crystal & space group & case & functional & remark & result \\
\hline
In3P2As & P63mc & - & mBEEF & - & me* 0.06 mₑ \\
Au4Cu & I4/mmm & - & EAM (force field) & - & compression modulus 154 GPa \\
IrCs2ClBr5(1 0 0) surface & I4mm & 11.0 Å film & HSE06 hybrid DFT & - & electron affinity (EA) 5.92 eV \\
PdAsO4(1 1 0) surface & I41md & 4.6 Å film & HSE06 hybrid DFT & doubtful: it includes the strain energy of another functional's geometry & γ_surf 0.34 J m-2 \\
InCu3Ag2(0 1 0) surface & Cm & 9.1 Å film & DFT (PBEsol) & - & mean distance to the closest neighbouring atom 2.528 Å; slab thickness d between the centres of the outermost atoms 8.111 Å; minimum interatomic distance 2.398 Å \\
ordered Hg0.25Zn0.75Te & Pmm2 & - & r2SCAN meta-GGA & - & unit cell dimension a 4.396 Å; lattice parameter b 8.811 Å; lattice parameter c 6.227 Å \\
TiZnIn2 & P4/mmm & - & DFT (PBEsol) & - & heat of formation -0.16 eV atom⁻¹ \\
Al2GaCo3(1 1 0) surface & P4/mmm & 4.0 Å film & PBEsol+SOC & doubtful & magnetic moment 0.31 μ_B/atom \\